Calculated properties

We ran r²SCAN on Ca2YNi6Zn9 [P6/mmm] and found that its N(EF) is 0.54 per eV per atom. We ran r²SCAN on InZn2Rh5La2 [P4/mbm, No. 127] and found that its N(EF) is 0.50 per eV per atom. When Ru3ThB2 [P6/mmm, No. 191] is calculated with r²SCAN, the N(EF) is 0.64 per eV per atom. When Ag2La5 [C2/c, No. 15] is calculated with r²SCAN, the N(EF) is 0.95 per eV per atom.